Calculated properties

At the RPBE//rev-vdW-DF2 level, Al–I scission in adsorbed Al(CH₃CH(CH₂)CH₃)2I yielding surface-bound Al(CH₃CH(CH₂)CH₃)2 and I fragments on Al-terminated γ-TiAl(110) (remark: only an estimate, as no saddle converged; the top lies below the separated reactants or products) shows a barrier height from the adsorbed reactant to the transition state of -0.02 eV and an E_TS − E(gas-phase reactant) of -0.09 eV. At the r2SCAN+rVV10//rev-vdW-DF2 level, Ni(CH₂CHCH₂)₂* → Ni(CH₂CHCH₂)(CH₂CHCH)* + H* on Al/Ni-terminated NiAl(110) (remark: the same calculation in rev-vdW-DF2 missed its lab check) shows a barrier height from the adsorbed reactant to the transition state of 0.57 eV and an E_TS − E(gas-phase reactant) of -0.53 eV. According to r2SCAN+rVV10//rev-vdW-DF2, the reaction TaH(Cp)* → Ta(Cp)* + H* on N-terminated ε-TaN(10-11) (remark: the same calculation in rev-vdW-DF2 missed its lab check) has a barrier height from the adsorbed reactant to the transition state of 0.60 eV. According to RPBE//rev-vdW-DF2, the reaction Rh(acac)3* → Rh(acac)2* + acac* on Si-terminated MnP-type RhSi(011) (axes b < a < c) precovered with 2.5 N(CH3)2 per nm² (1.58 nm² cell, acac: acetylacetonate) (remark: a lower path may have been missed; the reactant is unbound in this method, so this means little) has a barrier height from the adsorbed reactant to the transition state of 3.17 eV. According to r2SCAN+rVV10//rev-vdW-DF2, CH₃CH₂CH* → CH₃CH₂C* + H* on Ni/Si-terminated NiSi(111) (remark: the same calculation in rev-vdW-DF2 missed its lab check) has a barrier height from the adsorbed reactant to the transition state of 1.24 eV. According to RPBE//rev-vdW-DF2, decomposition of surface-bound SiN to N* and Si* on Si-terminated Mo₃Si (110) has a barrier height from the adsorbed reactant to the transition state of 0.79 eV. According to rev-vdW-DF2, IrCl(ads) → Ir(ads) + Cl(ads) on Si-covered Ir(111) (16.5 Si atoms/nm²) (A = 1.03 nm²) (remark: this method missed its lab check on clean surfaces' barriers; the surface itself rearranges; the layer rearranges into a lower form than its reference; an adsorbed state may be short-lived; the layer has a lower arrangement that the search missed; the saddle has no imaginary mode on a rigid slab; counts from the reactant's rearranged layer; the top may be too high, as its layer is in a higher form than the reactant's; the layer is metastable) has a barrier height from the adsorbed reactant to the transition state of 0.43 eV. According to rev-vdW-DF2, the elementary step H₂O₂* + * → OOH* + H* on Rh(111) (remark: this method missed its lab check; only an estimate, as no saddle converged; further bonds break past the saddle) has a barrier height from the adsorbed reactant to the transition state of 0.43 eV and an E_TS − E(gas-phase reactant) of -0.20 eV.